[MACE-MPA-0 (machine-learned potential)] ScAlO3 [R-3]: lowest optical phonon frequency at Γ (imaginary shown as negative) = 220.7 cm^-1
[PET-OMAD-S (machine-learned potential)] Pd2GeSi [Pmn21]: lowest optical phonon frequency at Γ (imaginary shown as negative) = 94.72 cm^-1
[Stillinger-Weber (force field)] ordered Cd0.8Hg0.2S [I-4m2, No. 119]: lowest optical phonon frequency at Γ (imaginary shown as negative) = 58.13 cm^-1
[PET-OMat-S (machine-learned potential)] GaBP2 [P3m1, No. 156]: lowest optical phonon frequency at Γ (imaginary shown as negative) = 124.8 cm^-1
[GGA-PBEsol] GaBNSb [P3m1]: lowest optical phonon frequency at Γ (imaginary shown as negative) = 61.41 cm^-1
[PET-MAD-S 1.6 (machine-learned potential)] NbTaC [P3m1, No. 156]: lowest optical phonon frequency at Γ (imaginary shown as negative) = 127.3 cm^-1
[SevenNet-l3i5 (machine-learned potential)] In2Ga2AlAs5 [R3m]: lowest optical phonon frequency at Γ (imaginary shown as negative) = 36.21 cm^-1
[PET-OMat-S (machine-learned potential)] TiHf2CN2 [P-3m1, No. 164]: lowest optical phonon frequency at Γ (imaginary shown as negative) = 112.3 cm^-1
[GGA-PBE] ordered Ba0.5Sr0.5F2 [R-3m, No. 166]: lowest optical phonon frequency at Γ (imaginary shown as negative) = 76.02 cm^-1
[GGA-PBE] HfZrN2 [C2/m]: lowest optical phonon frequency at Γ (imaginary shown as negative) = 116.6 cm^-1
[GGA-PBE] SnGe2SeTe2 [P3m1, No. 156]: lowest optical phonon frequency at Γ (imaginary shown as negative) = 49.12 cm^-1
[PBEsol+D3] PbSiCS [R3m, No. 160]: lowest optical phonon frequency at Γ (imaginary shown as negative) = 82.64 cm^-1
[DFT-LDA] ordered Mg0.8Zn0.2O [Immm, No. 71]: lowest optical phonon frequency at Γ (imaginary shown as negative) = 146.4 cm^-1, relative permittivity ε_r (electronic contribution, averaged over directions) = 3.446, n_avg (long-wavelength limit, mean over directions) = 1.856
[SevenNet-0 (machine-learned potential)] YScIn2N4 [Cm]: lowest optical phonon frequency at Γ (imaginary shown as negative) = 107.8 cm^-1
[PBE+D3(BJ)] ZnSn3O4 [Pmm2, No. 25]: lowest optical phonon frequency at Γ (imaginary shown as negative) = 60.67 cm^-1
[GGA-PBE] IrCo2 [P-3m1]: lowest optical phonon frequency at Γ (imaginary shown as negative) = 102.5 cm^-1
[PET-MAD-S 1.6 (machine-learned potential)] SnSi2C3 [Imm2, No. 44]: lowest optical phonon frequency at Γ (imaginary shown as negative) = 198.7 cm^-1
[PET-OMat-S (machine-learned potential)] TiHfN [Pmn21, No. 31]: lowest optical phonon frequency at Γ (imaginary shown as negative) = 71.41 cm^-1
[GGA-PBEsol] Ru2GeSi [P4/mmm]: lowest optical phonon frequency at Γ (imaginary shown as negative) = 119.4 cm^-1
[GGA-PBE] CrWNb2N2 [P4mm, No. 99]: lowest optical phonon frequency at Γ (imaginary shown as negative) = 123.8 cm^-1
[GGA-PBEsol] Hg2Zn3S4Se [Imm2]: lowest optical phonon frequency at Γ (imaginary shown as negative) = 24.70 cm^-1
[GGA-PBE] PbSiGe2 [R3m, No. 160]: lowest optical phonon frequency at Γ (imaginary shown as negative) = 46.27 cm^-1
[PET-OMAD-S (machine-learned potential)] PdPtTe2 [R3m]: lowest optical phonon frequency at Γ (imaginary shown as negative) = 83.85 cm^-1
[GGA-PBEsol] PdTiSi2 [Pmc21, No. 26]: lowest optical phonon frequency at Γ (imaginary shown as negative) = 91.71 cm^-1